When the Si–O bond-breaking reaction of H3PO4 with the tin silicate cluster Si(OH)3-OSn(OH)3 in water (3 additional explicit water molecules, 1 M etchant, associative mechanism) is calculated with ωB97M-V/SMD//B3LYP-D4 (remark: this method missed its lab check; includes the metal's uptake of water; the metal may hold too few waters; forms with a further bridge, which can be much lower, were left out), the reactant-complex free energy at 25 °C, referenced to the free reactants is -40.1 kJ/mol, the Gibbs free energy of the first transition state (Si-O bond formation) relative to the separated reactants at 25 °C is -6.8 kJ/mol, the relative free energy ΔG of the adduct IM1 at 25 °C (separated reactants taken as zero) is -11.8 kJ/mol, the ΔG(separated reactants → TS2) at 25 °C (H transfer) is -3.0 kJ/mol, the ΔG(separated reactants → adduct Int2) at 25 °C is -8.7 kJ/mol and the ΔG(INT3, adduct) vs. separated reactants at 25 °C is 11.6 kJ/mol.
We ran r2SCAN-D4/SMD//B3LYP-D4 on the aqueous cleavage of the Si-H bond of Si(OH)-H on an edge of a ten-atom cage cut from silicon and capped with H, as on a (100) face (a cluster model of silicon) by OH⁻ (3 additional explicit water molecules, 1 M etchant, associative mechanism) (remark: this method missed its lab check) and found that its reactant-complex free energy at 25 °C, referenced to the free reactants is -26.3 kJ/mol, its Gibbs free energy of the first transition state (Si-O bond formation) relative to the separated reactants at 25 °C is 43.1 kJ/mol, its ΔG(separated reactants → intermediate adduct) at 25 °C is 3.2 kJ/mol, its G_TS2 − ΣG(isolated reactants) at 25 °C (cleavage of the Si–H bond accompanied by 2 H transfers) is 34.0 kJ/mol and its product-complex free energy at 25 °C, referenced to the free reactants is -93.6 kJ/mol.